{"compound": "diamond-cubic Ge", "space_group": "Fd-3m", "system": "C on Ge's site next to C on Ge's site, net spin 1 μB at charge -1 and 0 μB at charge -2", "method": "HSE", "remark": "the spin is unsure; the pair isn't bound at some charges; such values missed their lab check", "PL band width W(0 K) for hole capture by the -2 state [eV]": 0.11}